DFT results

a Ga vacancy near the interface of Al2O3 on GaN(0001), 3.4 Å into the GaN from interface 1, the Ga face, (0001), of GaN against Al2O3 by r2SCAN (remark: one site in one model; a metastable level in HSE06; the defect moves or rebonds away from this site; includes a wider rearrangement of the stack; the same calculation in HSE06 missed its lab check) → E_t − E_v (+1/0), GaN 0.33 eV